Computed values

When Rb2PaU2Se6 (space group C2/m) is calculated with r²SCAN+rVV10, the VB effective density of states at 300 K is 8.1e+20 per cm³, the spacing between the uppermost valence band and the next one of like spin is 0.00 eV and the energy distance to the opposite-spin VBM is 2.15 eV.
We ran r²SCAN+rVV10 on Rb2Nd2PaS6 (space group C2/m) and found that its VB effective density of states at 300 K is 6.3e+20 per cm³, its spacing between the uppermost valence band and the next one of like spin is 2.22 eV and its energy distance to the opposite-spin VBM is 2.28 eV.
When MnCr3(PO4)6 (space group P1) is calculated with r²SCAN+U, the VB effective density of states at 300 K is 3.3e+20 per cm³, the spacing between the uppermost valence band and the next one of like spin is 0.01 eV and the energy distance to the opposite-spin VBM is 0.37 eV.
When K2Pr4O2Cl9 (space group P21/m) is calculated with r²SCAN+rVV10, the VB effective density of states at 300 K is 1.5e+20 per cm³ and the spacing between the uppermost valence band and the next one of like spin is 0.00 eV.